Within HSE06 hybrid DFT, a nearest-neighbor F_C–Si_C pair in 4H-SiC (4H polytype, charge 0, spin 1/2, on the quasi-cubic site of C and the quasi-cubic site of C, about C1 symmetry, nucleus: C with 4 Si at 1.86 to 1.91 Å, 4.98 Å from the atom with the most spin) is found to have an isotropic ¹³C hyperfine coupling a of 31.6 MHz, an axial ¹³C hyperfine coupling b (A∥ = a + 2b) of 4.76 MHz, a net spin on the atom (in its Voronoi cell) of 0.044 electrons, a net s spin on the atom (in its PAW sphere) of 0.005 electrons and a net p spin on the atom (in its PAW sphere) of 0.026 electrons. Within PBEsol on HSE06 geometries, Be_C in diamond (C) (charge -1, spin 1/2, about C3v symmetry, nucleus: C with 3 C at 1.50 to 1.53 Å and 1 Be at 1.63 Å, 2.72 Å from the atom with the most spin, mean of 3 alike) is found to have an isotropic ¹³C hyperfine coupling a of 7.47 MHz, an axial ¹³C hyperfine coupling b (A∥ = a + 2b) of 5.74 MHz and a net spin on the atom (in its Voronoi cell) of 0.043 electrons.